DFT results

With r2SCAN + T-matrix and Boltzmann transport, we obtain for a Na dopant on an Al site in α-alumina (charge state -2, free-carrier scattering neglected, defect concentration 1 × 10²⁰ cm⁻³, directionally averaged) (remark: this method missed its lab check on dopants that give free carriers) a lattice thermal conductivity κL at 300 K in the mass-only approximation for defect scattering of 39.4 W/(m·K).